Calculated properties

At the r²SCAN, with independent particles level, double perovskite IrLuBa2O6 shows a film's extinction coefficient k at 248 nm of 0.17 and a film's refractive index n at 248 nm of 2.64.
At the r²SCAN with the gap of HSE06, with independent particles level, manganese orthotitanate (Mn2TiO4) [No. 95] shows a film's extinction coefficient k at 248 nm of 0.72 and a film's refractive index n at 248 nm of 2.25.